Computed values

When a Te_{C} center in 3C-silicon carbide (No. 216) (q = +2, no scattering by free electrons or holes) is calculated with HSE06 (partly with r2SCAN force constants) + T-matrix and Boltzmann transport (remark: the same calculation in r2SCAN missed its lab check on dopants that give free carriers; the defect's scattering is probably a little low; may not be converged in the phonon mesh), the lattice contribution to the thermal conductivity at 300 K with 1 × 10¹⁷ defects per cm³ is 534 W m⁻¹ K⁻¹, the lattice component of the thermal conductivity at 300 K with 1 × 10¹⁸ defects per cm³ is 498 W m⁻¹ K⁻¹, the lattice thermal conductivity at 300 K for a defect concentration of 1 × 10¹⁹ cm⁻³ is 381 W m⁻¹ K⁻¹ and the lattice thermal conductivity κL (300 K, 1e20 defects/cm³) is 179 W m⁻¹ K⁻¹.